DFT results

ligand loss from adsorbed Al(N(CH3)2)3I to adsorbed Al(N(CH3)2)2I plus adsorbed N(CH3)2 on D0₂₃ ZrAl3(110) with Al termination
functional: harmonic transition-state theory on RPBE//rev-vdW-DF2
log₁₀ of the forward rate constant kf (s⁻¹) at 200 °C: 4.9
log₁₀ of the forward rate constant kf (s⁻¹) at 300 °C: 6.1
log₁₀ of the forward rate constant kf (s⁻¹) at 400 °C: 6.9
300 °C reverse rate constant per site at unit coverages, log10(k/s⁻¹): -3.4

alpha-alumina (space group R-3c, #167), vanadium-for-aluminum substitution, M_tot = 2 μ_B at q = 0, M_tot = 3 μ_B at q = -1
functional: HISS
remark: this method missed its lab check
(0/-1) acceptor level above the valence band: 5.56 eV
(0/-1) acceptor level below the conduction band: 3.88 eV

F-terminated m-HfO2(-111) (18.3 F nm⁻²), surface Hf atom (bonded to 3 O and 4 F, and to F of the adsorbate; 2.0 Å below the adsorbate-free surface's top heavy atom) beside reacted SF4 (split into F3S (with no bond to the surface) and F (on Hf)), 0.76 nm⁻² coverage
functional: PBEsol ΔSCF on r²SCAN+rVV10 geometries
remark: its lab check passed, but had no case like this; the surface is metastable, as it has a lower form; other products may be lower; less sure for a transition metal in a compound
ΔEB(Hf 4f7/2) relative to the substrate line: 1.00 eV

rutile TiO2 with 1 Zn for Ti and 1 interstitial Zn in 16 formula units, lowest arrangement found, stress-free, space group Cm, the ideal rutile cell's axes a ≤ b
functional: PBEsol on r²SCAN+rVV10 geometries
remark: this method missed its lab check; the rutile cell can't hold a distortion that may lower it
ε∞,aa: 6.78
high-frequency dielectric constant along b: 6.81
clamped-ion dielectric constant in the c direction: 8.04

Al on the Si site at the Si-terminated NiSi2(111)/Si-terminated 3C-SiC(111) coincidence interface, substituting on the most compressed Si site, one solute atom per 1.13 nm², matched at 9:13 surface cells, rotated by 13.9°, SiC strained by 2.9% and 2.9%
functional: r2SCAN
remark: not checked against measurements; an idealized interface, with no sites tried inside the SiC
solute segregation energy, referenced to a substitutional site in bulk NiSi2 (negative values favour segregation): 0.53 eV

amorphous indium-zinc oxide (2:1 In:Zn), 10 O atoms (those within 4 Å of the defect) at an O vacancy (charge 0; the missing O was bonded to 3 In and 1 Zn; nearest metals In at 1.2 Å, In at 2.2 Å, In at 2.4 Å, Zn at 2.6 Å and In at 3.6 Å)
functional: r2SCAN
remark: not checked against measurements; a learned potential made the glass; it may ionize in a larger cell
mean initial-state ΔEB(O 1s) relative to the same atoms with no defect: 0.17 eV

clean Al(111), O atom (in C5H7CuO2; bonded to C, and to Al of the surface) of the adsorbed product of the step Cu(acac)2 → Cu(acac)* + acac*, 0.91 nm⁻² coverage
functional: PBEsol ΔSCF on r²SCAN+rVV10 geometries
remark: its lab check passed, but had no case like this; the product may have lower forms
O 1s core-level binding energy relative to EF (calibrated against one experimental peak): 532.06 eV

amorphous indium-zinc oxide (1:3 In:Zn), Zn atom (neighbours O at 1.93 and 1.93 Å; H at 1.66 Å; nearest metal Zn at 2.58 Å; 1.64 Å from the defect) at an O vacancy holding one H (charge 0; as H on metal; the missing O was bonded to 1 In and 3 Zn; nearest metals Zn at 1.6 Å, In at 2.1 Å, Zn at 2.1 Å, Zn at 2.1 Å and Zn at 3.1 Å)
functional: HSE06 on r²SCAN geometries
remark: not checked against measurements; a learned potential made the glass; it may ionize in a larger cell; the isotropic part lacks core polarization; this form is never the stable one in HSE06
⁶⁷Zn isotropic hyperfine parameter A_iso: 112 MHz
⁶⁷Zn HFC tensor principal value of least magnitude: 102 MHz
intermediate-magnitude principal value of the ⁶⁷Zn hyperfine tensor: 105 MHz
⁶⁷Zn hyperfine coupling Azz (largest-magnitude principal value): 129 MHz

bond-breaking step HCOOH* → HCOO* + hydrogen adatom on ruthenium (0001) with a preadsorbed C2H5 density of 4.9 nm⁻², A = 1.02 nm²
functional: rev-vdW-DF2
remark: this method missed its lab check on clean surfaces' barriers; the layer has a lower arrangement that the search missed; the search may have missed a lower arrangement of the layer; any barrier to entering the layer is left out
transition-state energy referenced to the vapour-phase reactant: -0.40 eV

amorphous indium-gallium oxide (2:1 In:Ga), Ga atom (bonded to 4 O at 1.83 to 1.89 Å) (the higher in coupling of 2 such), undefected host, quenched structure no. 3
functional: LAK on r²SCAN geometries
remark: such values missed their lab check; a learned potential made the glass
nuclear quadrupole coupling constant C_Q of ⁷¹Ga: 16.2 MHz

Si-centred dangling bond with O₂Si back-bonds near the interface of SiO2 grown on Si(111), 1.4 Å into the amorphous SiO2 from interface 1, total charge 0, reaction: Si-H → bare Si + H in a nearby bond
functional: HISS
remark: one path at one site in one model; the same calculation in HSE06 missed its lab check
forward reaction barrier: 3.72 eV

amorphous InGaZnO4 with a surface OH density of 6.9 nm⁻², band of the rock of SiH3 bonded to O (2 modes per cell) at the reacting site before the step O-H* + O-SiH3* → (O)2SiH2* + H2 (earlier: SiH3(NiPr2) binds at O-H and loses NiPr2 as HNiPr2), simulation cell of 1.2 nm²
functional: rev-vdW-DF2
remark: not checked against measurements; one small patch, and a learned potential made the glass
infrared intensity per cell for polarization perpendicular to the surface: 25 km/mol

hexagonal lanthanum oxide (space group P-3m1, #164), hafnium-for-lanthanum substitution neighboring a vacant lanthanum site (Hf_La–Va_La), charge +1, spin 1/2, about C1 symmetry, nucleus: La with 7 O at 2.26 to 2.81 Å, 3.35 Å from the atom with the most spin
functional: DD-PBE0 on HSE06 geometries
remark: a lower, rearranged state exists; the isotropic part lacks core polarization
isotropic part of the ¹³⁹La hyperfine tensor: 12.6 MHz
lanthanum-139 axial hyperfine parameter b (with A∥ = a + 2b): 10.2 MHz

(101)-oriented alpha-cristobalite SiO2 with a silanol number of 4.9 OH/nm2 (all single silanols), reaction O-Si(OEt)3* + N2H4 → O-Si(OEt)2(NHNH2)* + EtOH (co-reactant's ligand exchange; following O-H* + Si(OEt)4 → O-Si(OEt)3* + EtOH; the grafted Si is bonded to one O of the surface), simulation cell of area 1.63 nm²
functional: transition-state theory on RPBE//r²SCAN+rVV10
remark: r2SCAN+rVV10 missed its lab check on barriers; a higher saddle may lie on the way
lg(r/s⁻¹) per vacant site for reaction from the gas phase at 100 °C and 1 Torr: -15.0
lg(r/s⁻¹) per vacant site for reaction from the gas phase at 200 °C and 1 Torr: -11.7
lg(r/s⁻¹) per vacant site for reaction from the gas phase at 300 °C and 1 Torr: -9.6
lg(r/s⁻¹) per vacant site for reaction from the gas phase at 400 °C and 1 Torr: -8.1
base-10 log of the elementary-step rate constant, in s⁻¹, from the adsorbed initial state at 100 °C: -6.6
base-10 log of the elementary-step rate constant, in s⁻¹, from the adsorbed initial state at 200 °C: -2.8

AlN(10-10), with one NH2 on each top Al and one H on each top N, reaction N-AlMe(OiPr)* + NH2 → N-Al(NH2)(OiPr)* + Me (ligand's substitution by a radical; following N-H* + AlMe2(OiPr) → N-AlMe(OiPr)* + CH4; the grafted Al is bonded to one N and one NH2 of the surface), 0.93 nm² cell
functional: rev-vdW-DF2//r²SCAN+rVV10
remark: not checked against measurements
Ea from the adsorbed state: 1.08 eV
energy of the transition state above the separated reactants: 0.66 eV
reverse activation energy from the adsorbed products: 2.08 eV

step MoBr4* + Si* → MoBr3* + SiBr* on Si-terminated Mo3Si(110) at a pre-existing Si coverage of 17.7 per nm², A = 1.35 nm²
functional: r²SCAN+rVV10//rev-vdW-DF2
remark: the same calculation in rev-vdW-DF2 missed its lab check on clean surfaces' barriers; the surface itself rearranges; the barrier may be too high, as the path starts above the reactants' lowest state; the search may have missed a lower arrangement of the layer; a lower path, on which other bonds change too, may exist; the barrier may be too low, as DFT didn't follow the whole path; DFT didn't follow the whole path
ETS − EIS, with the reactants adsorbed separately as the initial state: 1.03 eV

one Zn atom on suspended single-layer 1H-MoTe2 with two vertically aligned Te vacancies, one per face, at the relaxed adatom position
functional: r²SCAN+rVV10
remark: this method missed its lab check
normal distance to the central plane of the 2D layer: 1.83 angstrom

zinc-blende gallium arsenide, interstitial gold (Au_i), overall spin moment 1 μB when the defect charge is 0, 0 μB when it is -1, metastable arrangement when it is -1
functional: HSE06
remark: one charge is never the lowest (negative U); such barriers missed their lab check, and real ones can be far lower
classical barrier for electron capture at charge state 0 (configuration-coordinate diagram): 0.00 eV
Marcus activation energy for electron capture by the defect in charge state 0: 0.00 eV

wurtzite zinc oxide (space group P6_3mc, #186), silver-for-zinc substitution neighboring a gallium-for-zinc substitution (Ag_Zn–Ga_Zn), most stable geometry for each charge state
functional: DD-r²SCAN
remark: not checked against measurements
lowest principal value of the force dipole tensor at defect charge q = +1, Fermi level at the top of the valence band (positive when it dilates the crystal): 3.1 eV
intermediate principal value of the elastic dipole tensor (positive = expansive) for charge state +1, Fermi level at the VBM: 7.0 eV
highest elastic dipole principal value for the defect with charge +1, Fermi level at the top of the valence band (expansion positive): 10.7 eV

the aqueous oxidation of the Si-Si bond of SiH(SiH3)2-SiH3 (a cluster model of silicon) by HO2⁻, 1 further explicit water, etchant at 1 mol/L, multistep oxidation
functional: ωB97M-V/SMD//B3LYP-D4
remark: this method missed its lab check; the change with temperature is unreliable; with so few waters the barrier may be far off
free energy of activation ΔG_act (80 °C, max. rise from reactants or any prior minimum): 38.5 kJ/mol
log10 of the Eyring rate constant per bond (s⁻¹) at 80 °C and 1 M etchant: 7.2

diffusion of the interstitial H along the coincidence interface of tetragonal MoSi2(110) with Ta-terminated WC-type TaN(0001), commensurate 4:9 interface supercell, rotated 0.1°, TaN strained 2.8%/2.5%
functional: r2SCAN
remark: this method missed its lab check; an idealized interface
Em along [-111]: 0.77 eV
migration barrier in the plane, perpendicular to [-111]: 0.77 eV
lowest activation energy for migration along the boundary minus that in the bulk: 0.41 eV
migration barrier in the easiest direction minus the bulk's, plus the segregation energy: -0.70 eV

Ge(100)-2×1 with both atoms of every dimer capped by a single H, reaction Ge-H* + Si2Cl6 → Ge-Cl* + SiH(SiCl3)Cl2 (ligand's swap with surface hydrogen; SiCl3 = trichlorosilyl), surface supercell of 1.28 nm²
functional: transition-state theory on HSE06-D3(BJ)//r²SCAN+rVV10
remark: not checked against measurements
log rate (base 10, s⁻¹ per free site) with the gas at 1 Torr as the initial state, at 100 °C: -8.7
log rate (base 10, s⁻¹ per free site) with the gas at 1 Torr as the initial state, at 200 °C: -6.8
log rate (base 10, s⁻¹ per free site) with the gas at 1 Torr as the initial state, at 300 °C: -5.5
log rate (base 10, s⁻¹ per free site) with the gas at 1 Torr as the initial state, at 400 °C: -4.6
log10[k(100 °C)/s⁻¹], starting from the adsorbed state: -5.4
log10[k(200 °C)/s⁻¹], starting from the adsorbed state: -1.6

step NH3* → NH2* + H* on hfac-precovered Rh(111) (1.3 hfac/nm²), 1.57 nm² cell, hfac: hexafluoroacetylacetonate
functional: optB88-vdW//rev-vdW-DF2
remark: the same calculation in rev-vdW-DF2 missed its lab check on clean surfaces' barriers
forward activation barrier from the adsorbed reactant: 1.80 eV
Ea of the reverse step, with the products adsorbed apart as the reference: 1.28 eV

C-type dysprosium oxide, barium-for-dysprosium substitution (Ba_Dy), site 8a, first coordination shell 6 × O, average site–O distance 2.28 Å
functional: DD-RSH-CAM
shortest Ba–O bond length, q = +1: 2.52 angstrom
distance of the Ba atom from the lattice site, charge +1: 0.14 angstrom
shortest Ba–O bond length, q = -1: 2.53 angstrom
distance of the Ba atom from the lattice site, charge -1: 0.01 angstrom